| compound | symmetry | functional | result |
|---|---|---|---|
| Cl5 Cr1 Tl2 | P4/mmm | r2SCAN+U+rVV10 | Cr-projected spin moment magnitude from a calculation with spin-orbit coupling 2.71 Bohr magnetons |
| Br3 Ca1 Li1 | P21/m | r2SCAN+rVV10 shifted to the HSE06 gap | index of refraction at 13° to the a-axis for a wavelength of 589 nm 1.75; n (λ = 589 nm, E at 17° to c) 1.77; refractive index n along [010] at λ = 589 nm 1.78 |
| PdCuAu4 | C2/m | r2SCAN meta-GGA | Im ε_inter at ħω = 0.5 eV 46; Im ε_inter at ħω = 0.75 eV 22; Im ε_inter at ħω = 1 eV 16; Im ε_inter at ħω = 1.25 eV 13; Im ε_inter at ħω = 1.5 eV 14; Im ε_inter at ħω = 2 eV 11 |
| C10 Cl6 S2 | Pc | r2SCAN+rVV10 | mean net atomic charge of C from Bader analysis 0.07 e; mean net atomic charge of S from Bader analysis 0.18 e; mean net atomic charge of Cl from Bader analysis -0.18 e |